DFT results

| Compound | Space group | Theory | Mean bond length between the Lu site and its 10 nearest neighbours [Å] |
|---|---|---|---|
| LuC2 | C2/c | PBEsol | 2.547 |